Simulation summary

V₅Se₂S₂ in C2/m by DFT (PBEsol) (remark: without LO-TO splitting) => top zone-centre optical mode 417 cm⁻¹
Li₂TlAsS₄ in I4̄2m, (100)-oriented surface, 16.5 Å film by TM => calculated Eg^dir 1.708 eV
IrAuSn₄, (101) surface slab, about 11 Å thick ({111} on the underlying cubic axes), with Ge for the outermost Sn by DFT (r2SCAN) => density of states within about 0.2 eV of the Fermi energy 0.377 states/eV per atom
PtSbTe in P213 by rMS-RPBEl (remark: doubtful: it includes the strain energy of another functional's geometry) => heat of formation -0.44 eV per atom
Y5ScAl4 in P4/mmm, (110) surface, 5.0 Å film by WC => calculated E_gap 0.00 eV
MnZnF4 in Pnc2, neutral F vacancy (next to 1 Mn and 2 Zn), 24-atom cell by DFT (PBEsol) (remark: not the ground state) => total spin moment per cell 19 μB, largest atomic spin magnetic moment 4.317 μB
Cs₃RbBr₄F₄ in Amm2 by PET-MAD-S 1.6 (machine-learned potential) => bulk modulus B0 21 GPa
LiNi₂Si in Fm3̄m, Sb_Si defect, 1 in 8 by hybrid DFT (HSE06) => density of states within about 0.4 eV of the Fermi energy 0.397 states/eV per atom
Co₂Al₃ in I4/mmm, (001)-oriented surface, 14.1 Å film by DFT (r2SCAN) => surface energy σ 1.44 J/m^2
NiPbF6 in R-3, (10-10) surface, 4.5 Å film by HISS => valence band maximum below the vacuum level 10.67 eV
CoTeBr in C2/m, two-dimensional structure, 1 layer by optPBE-vdW => valence band maximum below the vacuum level 5.38 eV
Ba₂ZnIn in Fm3̄m by DFT (PBEsol) => density of states within about 0.2 eV of the Fermi energy 0.711 states/eV per atom, average Fermi velocity 5.066 10⁵ m/s
Ca₃MgS₃O in Amm2 by DFT (r2SCAN) => heat of formation -2.38 eV per atom
CaPt₃PdB in P6/mmm by hybrid DFT (HSE06) => bulk modulus B0 159 GPa
Hf₂VCN₂ in P3m1, Ti_Hf defect (next to 6 N), 1 in 8 by BEEF-vdW (remark: doubtful: the cells may differ in a second way, such as a distortion that only some of them made, so their differences needn't come from the stated change) => density of states within about 0.4 eV of the Fermi energy 0.371 states/eV per atom
LaCo2BP in I4mm, K substituting for La, 1 in 5 by DFT-LDA => density of states within about 0.4 eV of the Fermi energy 0.587 states/eV per atom
SnGe₂SiSe₇S in P1 by hybrid DFT (HSE06) => bulk modulus B0 18 GPa
TaNb₄Mn₅ in P4/mmm by DFT (PBEsol) => frequency of the lowest Γ-point optical mode (negative values denote imaginary frequencies) 53.91 cm⁻¹
Ga₄GeSb₂Te in I4̄2m by DFT (PBEsol) => mean atomic volume 27.4 Å^3/atom
Sr₂Au₂Al in Fdd2, (100)-oriented surface, 5.4 Å film by DFT-LDA (remark: doubtful: it includes the strain energy of another functional's geometry) => surface energy σ 1.06 J/m^2
K₃RbGe₂I₈ in Amm2 by PET-MAD-S 1.6+D3(BJ) (machine-learned potential) => heat of formation -1.29 eV per atom
TaW in Fd3̄m by DFT (r2SCAN) => density of states within about 0.2 eV of the Fermi energy 0.713 states/eV per atom, average Fermi velocity 6.779 10⁵ m/s
Ca3RhSn3 in C2/m by DFT (PBEsol) => heat of formation -0.71 eV per atom
yttrium niobate in P2/c, (010)-oriented surface, 10.8 Å film by HSEsol => CBM depth below vacuum 3.39 eV
In₂Ga₂STe₅ in Cm, V_In⁰ defect (next to 1 S and 3 Te), 30-atom cell, from the pure elements by DFT (PBEsol) => formation enthalpy 1.35 eV
InAl₂P₂Sb in P3m1 by DFT (PBEsol) => elastic tensor component C33 127.7 GPa, elastic tensor component C44 23.01 GPa, Voigt-Reuss-Hill Poisson ratio ν_VRH 0.317, estimated Vickers hardness (empirical correlation) 3.932 GPa, polycrystalline P-wave velocity 4.938 km s⁻¹, transverse elastic wave velocity in the polycrystal 2.556 km s⁻¹
HfTiFeIr in F4̄3m by MACE-MPA-0 (machine-learned potential) => bulk modulus B0 173 GPa
V₃Mn in Fm3̄m, (110)-oriented surface, 8.2 Å film by DFT (PBEsol) => surface energy σ 3.01 J/m^2
CoNi4 in I4/m, (001) surface, 5.2 Å film by r2SCAN+rVV10 => workfunction 4.92 eV
CrRu₃ in P6̄m2 by hybrid DFT (HSE06) => density of states within about 0.4 eV of the Fermi energy 0.763 states/eV per atom
SrO4Cl2 in Ccce by vdW-DF3-opt2 => hole effective mass mh* harmonically averaged over directions 2.417 m₀
YSc₂Cu in Cmcm, (110)-oriented surface, 8.5 Å film by r2SCAN+rVV10 => workfunction 3.43 eV